With harmonic transition-state theory on rev-vdW-DF2, we obtain for the reaction Ru(tmm)(CO)3* → Ru(tmm)(CO)2* + CO* on Ru(10-15) precovered with 2.4 tmm per nm² (1.69 nm² cell, tmm: trimethylenemethane) (remark: this method missed its lab check on clean surfaces' barriers; may be too fast, as any rise to the separated fragments isn't counted) a log10 of the unblocked reaction probability per gas-surface encounter at 300 °C (no blocking by the layer) of 0.0.
With harmonic transition-state theory on optB88-vdW//rev-vdW-DF2, we obtain for the reaction H2O2* → OOH* + H* on Rh(111) precovered with 6.0 Cl per nm² (1.01 nm² cell) (remark: the same calculation in rev-vdW-DF2 missed its lab check on clean surfaces' barriers; any barrier to entering the layer is left out) a log10 of the unblocked reaction probability per gas-surface encounter at 300 °C (no blocking by the layer) of -2.6.